formula & symmetry & theory & remark & ΔH$_{mix}$ relative to P$_2$Se$_3$ (C2/m) and As$_2$Se$_3$ (C2/m) [meV atom⁻¹] \\
\hline
As3PSe6 & Cm & PET-OMat-S+D3(BJ) (machine-learned potential) & doubtful: the cell and its end members may not have kept one structure & 6.434 \\